| formula | symmetry | system | theory | remark | result |
|---|---|---|---|---|---|
| wurtzite CdTe | P63mc | Na substituting for Cd, 1 in 18 | r2SCAN meta-GGA | - | unit-cell parameter a 4.637 Å; lattice parameter c 7.623 Å; mean distance between the dopant and its 4 nearest neighbours 2.965 Å; relative change in volume per atom 0.584 % |
| Mg2NiGa3 | - | thin (010)-oriented layer, thickness t ≈ 8 Å (ordered-cell indices), Cd substitution at the outermost Mg sites | DFT (PBEsol) | - | electron work function 4.26 eV |
| TiTaNi2Al2Si2 | Pmm2 | - | SCAN+rVV10 | - | volume 13.5 Å³ per atom |
| 2H-NbTe2 | P63/mmc | neutral Te-on-Nb antisite, 24-atom cell, Te-rich | vdW-DF-cx | doubtful: it includes the strain energy of another functional's geometry | formation energy 1.20 eV |
| Y4IrIn | No. 216 | Ag-for-Ir substitution (AgIr), sublattice concentration 1/4 | r2SCAN meta-GGA | - | unit-cell parameter a 13.76 Å; mean distance between the dopant and its 6 nearest neighbours 2.962 Å; relative change in volume per atom 1.563 % |
| InGaAl3N5 | No. 44 | neutral Al-site vacancy (VAl) (site 2 of 3), 50-atom supercell, elemental reference states | PET-OMat-S+D3(BJ) (machine-learned potential) | - | formation energy 9.46 eV |
| Nb2Te | No. 12 | - | r2SCAN meta-GGA | - | unit-cell parameter a 14.71 Å; unit cell dimension b 3.558 Å; lattice parameter c 9.596 Å |
| NiV2S4(010) slab | No. 12 | 4.8-Å-thick slab | DFT (PBEsol) | - | calculated Eg 0.00 eV |
| Zr3S2Te4 | No. 156 | Bi-for-Zr substitution (BiZr) (site 2 of 3), sublattice concentration 1/12 | r2SCAN+D3(BJ) | - | electronic density of states near the Fermi level (within about 0.4 eV) 0.187 states/eV per atom |
| VPt14Ni | No. 123 | neutral Pt-site vacancy (v_Pt) (site 5 of 5), 32 atoms per supercell | r2SCAN meta-GGA | - | average outward breathing displacement of the defect's nearest neighbours -0.062 Å; largest displacement of a host atom 0.098 Å |
| Ca2ScMoO6 | No. 12 | - | DFT (PBEsol) | - | unit-cell parameter a 9.483 Å; unit cell dimension b 5.558 Å; lattice parameter c 5.535 Å; conventional-cell β 125.1 deg |
| Ca5P3H | P63/mcm | neutral Ca interstitial, 36-atom cell, from the pure elements | r2SCAN+rVV10 | - | formation energy 3.17 eV |